Task: estimate the the study of adsorption in HSE06+D4 (starting from r²SCAN's structures) result for the (010) surface of CaB4O7 (Pmn21).
Answer: adsorption energy of H2O less that of NH3 by HSE06+D4 -0.03 eV